With r²SCAN, we obtain for GdLiO2 (space group P2_1/c, monoclinic) a computed electronic band gap of 4.49 eV. With GW (G0W0 from r2SCAN), we obtain for Sr3WO6 (space group Fm-3m) a computed electronic band gap of 4.76 eV.